r²SCAN+rVV10 with HSE06 band edges predicts that Pnma Na2S5(011) on Fd-3m Si(100) has a valence band offset E_v(Na₂S₅) − E_v(Si) of -0.237 eV and a conduction band offset E_c(Na₂S₅) − E_c(Si) of 1.43 eV. r²SCAN+rVV10 with HSE06 band edges predicts that the P3₁21 GeO₂(101̄0)/Pnna BiNbO₄(010) interface has a valence band offset E_v(GeO₂) − E_v(BiNbO₄) of -1.87 eV and a conduction band offset E_c(GeO₂) − E_c(BiNbO₄) of -0.576 eV. r²SCAN+rVV10 with HSE06 band edges gives P31c Si3N4(10-10) on Pcca BiGaO3(001) a valence band offset E_v(Si₃N₄) − E_v(BiGaO₃) of 0.287 eV and a conduction band offset E_c(Si₃N₄) − E_c(BiGaO₃) of 3.49 eV. r²SCAN+rVV10 with HSE06 band edges gives the Fm3̄m KI(100)/Fm3̄m RbI(100) interface, coincidence cell 2 a valence band offset E_v(KI) − E_v(RbI) of 0.0795 eV and a conduction band offset E_c(KI) − E_c(RbI) of 0.185 eV. r²SCAN+rVV10 with HSE06 band edges gives the P6₃mc BeO(101̄0)/P3̄m1 SrMg₂Sb₂(101̄1) interface, coincidence cell 2 a valence band offset E_v(BeO) − E_v(SrMg₂Sb₂) of -5.05 eV and a conduction band offset E_c(BeO) − E_c(SrMg₂Sb₂) of 3.25 eV. r²SCAN+rVV10 with HSE06 band edges gives the Fm3̄m KCl(100)/Fm3̄m CaTe(100) interface, coincidence cell 2 a valence band offset E_v(KCl) − E_v(CaTe) of -3.18 eV and a conduction band offset E_c(KCl) − E_c(CaTe) of 1.39 eV. r²SCAN+rVV10 with HSE06 band edges predicts that F-43m GaSb(110) on Fm-3m Mg2Sn(111) has a valence band offset E_v(GaSb) − E_v(Mg₂Sn) of -0.0700 eV and a conduction band offset E_c(GaSb) − E_c(Mg₂Sn) of 0.503 eV. r²SCAN+rVV10 with HSE06 band edges predicts that the P3̄m1 MgO₂H₂(0001)/P6₃mc CdSe(101̄0) interface has a valence band offset E_v(MgO₂H₂) − E_v(CdSe) of 0.152 eV and a conduction band offset E_c(MgO₂H₂) − E_c(CdSe) of 5.24 eV.